Simulation summary

Within r²SCAN+U, CaMn(CO3)2 (R-3, #148) is found to have a calculated bandgap of 4.46 eV. Within r²SCAN+rVV10, 1T-vanadium diselenide (P-3m1, #164) is found to have a calculated bandgap of 0.00 eV. Within HSE06, LiAlSi (F-43m) is found to have a calculated bandgap of 0.48 eV. Within HSE06, AlCl3 (Fddd) is found to have a calculated bandgap of 6.53 eV. When HfO2 (monoclinic, P21/c) is measured, the band gap is 5.7 eV. Within r²SCANh, hafnium oxide (HfO2) (P21/c, #14) is found to have a calculated bandgap of 5.47 eV. Within r²SCAN+rVV10, ordered Ga0.5Al0.5Sb (I-42d, #122) is found to have a calculated bandgap of 1.11 eV. Hf3SnO8 (Immm, #71) was studied in G0W0 with spin-orbit coupling, where its calculated bandgap equals 5.01 eV. Within DD-r²SCANH with spin-orbit coupling, ordered Cs2Te1.5Se0.5S (Pm, #6) is found to have a calculated bandgap of 2.02 eV.